[r2SCAN] a-InZnO (In:Zn = 5:1), O atom (bonded to 3 In; 3.85 Å from the defect) at interstitial H (charge +1; as a hydroxyl; nearest metals Zn at 2.5 Å, In at 2.6 Å, In at 2.7 Å, In at 2.9 Å and In at 3.1 Å) (remark: such values missed their lab check; a learned potential made the glass): oxygen-17 quadrupolar coupling C_Q = 2.27 MHz, ηQ = 0.68
[LAK on r2SCAN geometries] amorphous InGaZnO4 (cooled at 3 K/ps), O atom (bonded to 2 In and 1 Ga; 3.58 Å from the defect) at an O vacancy (charge +2; the missing O was bonded to 2 In and 1 Ga; nearest metals In at 2.0 Å, Ga at 2.1 Å, Ga at 2.5 Å, In at 2.7 Å and Ga at 3.3 Å) (remark: such values missed their lab check; a learned potential made the glass): oxygen-17 quadrupolar coupling C_Q = 5.00 MHz
[r2SCAN] amorphous In-Zn oxide (In:Zn = 1:2), O atom (bonded to 3 In and 1 Zn; 2.96 Å from the defect) at an O vacancy holding one H (charge -1; as H on metal; the missing O was bonded to 3 In and 1 Zn; nearest metals In at 2.2 Å, In at 2.2 Å, Zn at 2.3 Å, In at 2.3 Å and In at 3.1 Å) (remark: such values missed their lab check; a learned potential made the glass; it may ionize in a larger cell; metals trap two of the electrons, and in HSE06 such forms are almost never as stable as charge +1): oxygen-17 quadrupolar coupling C_Q = 1.85 MHz, ηQ = 0.45
[HSE06 on r2SCAN geometries] amorphous oxide with a metal composition of In:Ga:Zn = 4:1:1, O atom (bonded to 1 In and 2 Zn; 3.82 Å from the defect) at interstitial H (charge +1; as a hydroxyl; nearest metals In at 2.5 Å, In at 2.5 Å, In at 2.8 Å, In at 3.0 Å and In at 3.3 Å) (remark: such values missed their lab check; a learned potential made the glass): oxygen-17 quadrupolar coupling C_Q = 5.75 MHz
[HSE06 on r2SCAN geometries] amorphous In-Ga oxide (In:Ga = 3:1), O atom (bonded to 3 In; 3.10 Å from the defect) at an O vacancy holding two H (charge 0; as two H on metals; the missing O was bonded to 3 In and 1 Ga; nearest metals In at 2.1 Å, Ga at 2.2 Å, In at 2.3 Å, In at 2.4 Å and In at 3.3 Å) (remark: such values missed their lab check; a learned potential made the glass): oxygen-17 quadrupolar coupling C_Q = 5.20 MHz
[HSE06 on r2SCAN geometries] amorphous oxide with a metal composition of In:Ga:Zn = 3:1:1, O atom (bonded to 3 In and 1 Ga; 3.56 Å from the defect) at interstitial H (charge +1; as a hydroxyl; nearest metals Ga at 2.4 Å, In at 2.6 Å, Ga at 2.6 Å, In at 2.9 Å and In at 2.9 Å) (remark: such values missed their lab check; a learned potential made the glass): oxygen-17 quadrupolar coupling C_Q = 4.14 MHz
[LAK on r2SCAN geometries] amorphous oxide with a metal composition of In:Ga:Zn = 4:2:3, O atom (neighbours Ga at 1.93 Å (which has 5 O), In at 2.12 Å (6 O), In at 2.27 Å (5 O), Zn at 2.31 Å (4 O); 2.5 Å from the defect) at an O vacancy with one H 2.8 Å away (charge -1; as H on metal; the missing O was bonded to 3 In; the metals nearest to the vacant site are In at 1.9 Å, In at 2.0 Å, In at 2.5 Å, In at 3.1 Å and In at 3.2 Å) (remark: such values missed their lab check; a learned potential made the glass; metals trap two of the electrons, and in HSE06 such forms are almost never as stable as charge +1; the sign means little, as η is near 1): oxygen-17 quadrupolar coupling C_Q = -2.25 MHz, ηQ = 0.92
[HSE06 on r2SCAN geometries] amorphous Ga-Zn oxide (Ga:Zn = 5:1), O atom (bonded to 2 Ga and 1 Zn at 1.87 to 1.99 Å) (the lower in coupling of 2 such), defect-free, quenched sample 7 (remark: such values missed their lab check; a learned potential made the glass): oxygen-17 quadrupolar coupling C_Q = -4.17 MHz